Simulation summary

Q: What does r²SCAN+rVV10 give for the reaction Mo(NMe2)4 → Mo(NMe2)3* + NMe2* (Mo(NMe2)4 = tetrakis(dimethylamido)molybdenum) at a full inhibitor layer of butanethiol (bound by BuSH → C4H9* + S* + ½ H2; 2.7 per nm²) on pristine W(110) (simulation cell cross-section 1.48 nm²) (remark: an unconfirmed saddle; the inhibitors move aside, over an unknown barrier)?
A: The reacting Mo-N distance at the transition state is 3.06 Å, the reacting Mo-W distance at the transition state is 4.36 Å and the reacting N-W distance at the transition state is 3.17 Å.

Task: estimate the r²SCAN + T-matrix and Boltzmann transport result for a magnesium dopant on a tin site in rutile SnO₂ in P4₂/mnm, No. 136 (charge state -2, free-carrier scattering neglected, defect concentration 1 × 10²⁰ cm⁻³, directionally averaged) (remark: this method missed its lab check on dopants that give free carriers).
Answer: κL (300 K, defect mass perturbation only) 40.5 W m-1 K-1

Q: What does HSE06 ΔSCF give for an Al atom (bonded to 5 O at 1.83 to 1.94 Å; 3.7 Å from the defect's centre; 3.6 Å into the amorphous Al2O3 from the interface) at an O vacancy with added 2 H (charge +2; 0.1 Å into the amorphous Al2O3 from the interface) in a stack of amorphous Al2O3 on amorphous InGaZn4O7 (remark: atoms' shifts narrowly missed their lab check; one small model of the interface; includes a wider rearrangement of the stack; atoms move off their sites; the frozen core made Al's shifts 12% off in test molecules)?
A: The Al 2p binding energy shift relative to the average inside the defect-free amorphous Al₂O₃ is 1.58 eV.

Q: What does DFT (r2SCAN) give for interstitial Ru in amorphous Ti₄₇N₃₃O₂₀ (starting positions at the largest voids, after relaxation, mean over sites) (remark: a learned potential made the glass)?
A: The Bader charge of Ru at its equilibrium site is -0.36 e, the volume enclosed by the zero-flux surfaces around Ru at its equilibrium site is 19.0 Å^3, the magnetic moment of Ru at its equilibrium site is 0.0 μ_B and the dNN of Ru at its relaxed site is 2.03 Å.

Task: estimate the harmonic transition-state theory on rev-vdW-DF2 result for the surface reaction Al(C₂H₅)₃F* + TiF₃* → Al(C₂H₅)₂F* + Ti(C₂H₅)F₃* on the Al-terminated γ-TiAl(110) surface (remark: this method missed its lab check on barriers; a lower minimum lies just before the saddle).
Answer: lg(kf/s⁻¹) at 200 °C, site-normalised, unit coverages 5.2, lg(kf/s⁻¹) at 300 °C, site-normalised, unit coverages 6.5 and lg(kf/s⁻¹) at 400 °C, site-normalised, unit coverages 7.5

Task: estimate the LAK on r²SCAN geometries result for an O vacancy (charge +1; the missing O was bonded to 1 In and 2 Zn; nearest metals Zn at 1.6 Å, In at 2.0 Å, Zn at 2.5 Å, Zn at 3.3 Å and Zn at 3.4 Å) in amorphous oxide with a metal composition of In:Ga:Zn = 2:1:3 (remark: not checked against measurements; a learned potential made the glass; the structure isn't a minimum in HSE06; it may ionize in a larger cell; this form is never the stable one in HSE06).
Answer: overall ESR hyperfine broadening from In, Ga and H nuclei (standard deviation σ) 232.1 mT, second-moment width √M2 of the full In, Ga and H ESR hyperfine envelope omitting the nucleus with the largest share of M2 13.5 mT and spin delocalization (participation ratio, fraction of the ~160-atom cell) 0.051

Q: What does CCSD(T)//ωB97X-D3(BJ) give for the electron-impact fragmentation of WOI gas into the cation WO⁺ and the atomic anion I⁻ (remark: not checked against measurements; some of this molecule's thresholds have a large triples correction)?
A: The thermodynamic threshold (T = 0 K) is 7.98 eV.

Q: What does hybrid DFT (HSE06) give for a pair made of hydrogen at an interstitial site and a nitrogen dopant on an oxygen site in wurtzite ZnO in P6₃mc, No. 186 (charge +1, spin 1/2, about Cs symmetry, nucleus: O with 4 Zn at 1.91 to 2.00 Å, 3.23 Å from the atom with the most spin, mean of 2 alike)?
A: The ¹⁷O principal hyperfine coupling constant (smallest in magnitude) is 1.47 MHz, the ¹⁷O principal hyperfine coupling constant (middle by magnitude) is 1.60 MHz, the largest-magnitude principal value of the ¹⁷O hyperfine tensor is -11.0 MHz and the core contribution to the ¹⁷O Fermi contact term is 3.38 MHz.

Q: What does rev-vdW-DF2 give for POF₃(a) → PF₃(a) + O(a) on the Ru(0001) facet (remark: not checked against measurements)?
A: The energy change of the surface reaction, each species adsorbed on its own is -1.16 eV.

Q: What does hybrid DFT (HSE06) give for interstitial Ni in wurtzite GaN in P63mc (charge +1, spin 1/2, about Cs symmetry, nucleus: N with 1 Ni at 1.92 Å and 4 Ga at 1.93 to 2.10 Å, 1.92 Å from the atom with the most spin)?
A: The integrated p spin density inside the atomic PAW sphere is 0.044 electrons.

Task: estimate the DFT (r2SCAN) result for substitutional iridium in α-Ti (remark: the same calculation in PBEsol missed its lab check).
Answer: Ω_rel -4.8 Å^3, slope of the defect formation energy versus biaxial strain in the (001) plane (tensile positive) 26 meV/%, rate of change of the formation energy with uniaxial-stress tensile strain along [100], lowest value over orientations -48 meV/% and rate of change of the formation energy with uniaxial-stress tensile strain along [100], highest value over orientations 36 meV/%

Q: What does ωB97M-V//ωB97X-D3(BJ) give for gaseous BH3(PH3) (name: trihydrido(phosphine)boron)?
A: The ΔE_relax (cation, neutral geometry → cation geometry) is -1.60 eV.

Q: What does CCSD(T)//ωB97X-D3(BJ) give for dissociative electron attachment to gas-phase NiHBr yielding NiBr⁻ + H (remark: not checked against measurements; a ground state's spin is unsure)?
A: The thermodynamic threshold (T = 0 K) is 0.97 eV.

Q: What does rev-vdW-DF2 give for the transfer of one bromine atom from adsorbed Mo(NH₃)Br₄ to the Mo/N-terminated β-Mo₂N(001) surface to leave adsorbed Mo(NH₃)Br₃ (remark: further bonds break past the saddle)?
A: The Mo-Br bond length in the transition state (breaking bond) is 2.99 Å, the ν‡ (magnitude of the imaginary frequency, fixed slab) is 60 cm-1, the net Bader charge of the adsorbate at the transition state is -1.14 e and the ΔZPE‡ (forward) is -0.02 eV.

Task: estimate the RPBE-D3//r²SCAN+rVV10 result for EtSH adsorbed on chlorinated rutile TiO2(110), with 2.6 terminal Cl and 2.6 bridging Cl per nm² (adsorbed without dissociation, 0.87/nm²) (remark: not checked against measurements; depends on the slab's thickness).
Answer: E_slab+ads − E_slab − E_ads,free -1.11 eV

Task: estimate the DFT (r2SCAN) result for the β-Ga₂O₃ (-111)-TB.
Answer: nearest-neighbour Ga–Ga distance 2.95 Å, shortest gallium-oxygen distance 1.79 Å and nearest-neighbour O–O distance 2.49 Å